Simulation summary

Within GGA-PBEsol, Lu2Co3Ru3B4 (Cmmm) (remark: doubtful: the cell and its end members may not have kept one structure) is found to have a mixing energy relative to LuCo3B2 and LuRu3B2 in the P6/mmm structure of 41.56 meV per atom.